Simulation summary

* SiH4 adsorbed on GaAs(100)-(2×2), ending in As-S pairs, associative (non-dissociative) adsorption at 0.78 nm⁻²: rev-vdW-DF2//r2SCAN+rVV10 (remark: not checked against measurements) ΔE_ads (negative means binding) -0.28 eV
* SiF2 on the Co/Si-terminated (100) surface of CoSi: rev-vdW-DF2 (remark: this method missed its lab check) binding energy to the surface (negative if bound) -2.13 eV, formation energy taking HF(g), SiH4(g) and H2(g) as reference states -3.23 eV